{"compound": "the reaction SiH3Cl* → SiH3* + Cl* on Co/Si-terminated CoSi(100) precovered with 1.9 (EtCp) per nm²", "system": "1.56 nm² cell", "method": "r2SCAN+rVV10//rev-vdW-DF2", "remark": "not checked against measurements; it may split as it lands; the slab's lower magnetic state isn't used", "reaction energy relative to isolated adsorbed species, without coadsorbate interactions [eV]": -0.28}
{"compound": "bond scission of adsorbed CH2CH(O)CCH that gives CHCCH(CH)O* and H* on iridium (100)", "method": "optB88-vdW//rev-vdW-DF2", "remark": "not checked against measurements", "reaction energy relative to isolated adsorbed species, without coadsorbate interactions [eV]": -0.11}
{"compound": "the reaction C2H2* + O* → CHC* + OH* on Rh(100)", "method": "rev-vdW-DF2", "remark": "not checked against measurements", "reaction energy relative to isolated adsorbed species, without coadsorbate interactions [eV]": 0.07}
{"compound": "TiCl* → Ti* + Cl* on Al3Ti(110), Al termination, Al(CH3) precoverage 5.7 nm⁻²", "system": "slab cell with a surface area of 1.4 nm²", "method": "rev-vdW-DF2", "remark": "this method puts whole depositions too far uphill; the layer rearranges into a lower form than its reference; an adsorbed state may be short-lived; the layer has a lower arrangement that the search missed; the search may have missed a lower arrangement of the layer", "reaction energy relative to isolated adsorbed species, without coadsorbate interactions [eV]": 0.39}
{"compound": "cyclo[C(CH3)(SiCl2)CHCHCHCH]* → cyclo[C(CH3)(SiCl)CHCHCHCH]* + Cl* over Si-terminated HfSi(210) in the b < c < a axis setting", "method": "optB88-vdW//rev-vdW-DF2", "remark": "not checked against measurements", "reaction energy relative to isolated adsorbed species, without coadsorbate interactions [eV]": -0.59}
{"compound": "β-PbF2 (111) surface", "system": "ligand transfer F* + SiHCl(CH3)2 → Cl* + SiHF(CH3)2, which hands Cl to a top Pb atom (originally bonded to 7 F), 1.35 nm² slab cell", "method": "r2SCAN+rVV10", "remark": "not checked against measurements; may include a rearrangement of the surface; other bonds change too", "reaction energy from the separated reactants to the separated products [eV]": -0.87, "ΔE_des of the gaseous product [eV]": 0.34}
{"compound": "reaction Hf(NH3)CpCl2* → HfCpCl2* + NH3* on Hf/N-terminated HfN(100)", "method": "r2SCAN+rVV10//rev-vdW-DF2", "remark": "this method puts whole depositions too far uphill", "reaction energy relative to isolated adsorbed species, without coadsorbate interactions [eV]": -0.69}
{"compound": "AlClI3* → AlClI2* + I*, Al/Cu-terminated θ-CuAl2(101)", "method": "RPBE//rev-vdW-DF2", "remark": "this method puts whole depositions too far uphill", "reaction energy relative to isolated adsorbed species, without coadsorbate interactions [eV]": -0.83}